| formula | space group | functional | nearest neighbours (Pd–As) [Å] | nearest neighbours (Ba–Pd) [Å] |
|---|---|---|---|---|
| BaPdAs | P-6m2 | r2SCAN+rVV10 | 2.51 | 3.45 |